formula, symmetry, system, method, result
MgS2Zn (110) surface, "Pmn2_1, no. 31", 10.1 Å thick layer, HSE03, computed smallest valence-to-conduction band gap at the same k-point 3.652 eV
L12 CrPd3, -, -, GGA-PBEsol, DOS within ~0.4 eV of EF 1.145 states/eV per atom; largest local spin magnetic moment μ_spin 3.025 μ_B
Hg2Zn3SeTe4, R3m, -, GGA-PBEsol, volume 29.3 Å3/atom
AgAlO2, P63/mmc, "Au substituting for Al, 1 in 8", r²SCAN, substitutional energy 10.37 eV